DFT results

| compound | symmetry | functional | remark | energy of mixing from KHg2AlS4 and KZn2AlS4 in the I222 structure [meV/atom] |
|---|---|---|---|---|
| KZnHgAlS4 | C2 | PET-MAD-S 1.6 (machine-learned potential) | doubtful: the cell and its end members may not have kept one structure | 7.359 |